| Crystal | Case | Functional | Remark | Arrhenius activation energy Ea with the adsorbed state as initial state, T = 250 °C [eV] | Decadic logarithm of the rate coefficient in s⁻¹ for reaction out of the adsorbed state at 250 °C |
|---|---|---|---|---|---|
| bare NiAl(110) | reaction Ru(EtCp)2 → C14H17Ru* + H* (by C-H scission; Ru(EtCp)2 = bis(ethylcyclopentadienyl)ruthenium) at a full inhibitor layer of aniline (bound by aniline → C6H6N* + ½ H2; 4.3 per nm²), less one molecule per cell,, 0.92 nm² cell, gas at 10 Pa | transition-state theory on optB88-vdW//r2SCAN+rVV10 | not checked against measurements; crowded by its periodic images; with estimated vibrations | 1.84 | -3.7 |